Computed values

Ni2GeSi (0 1 0) (space group P21/m, #11), 6.8 Å thin film by DFT (PBE) → computed VBM–CBM gap 0.00 eV
ScGaO3 (space group P63/mmc, #194) by hybrid DFT (HSE06) → computed VBM–CBM gap 4.70 eV
Ga3PAs2 (space group P63mc) by DFT (PBEsol) → computed VBM–CBM gap 0.73 eV
chalcopyrite copper gallium diselenide by r²SCAN+D3(BJ) → computed VBM–CBM gap 0.32 eV [experiment: band gap = 1.67 eV (chalcopyrite)]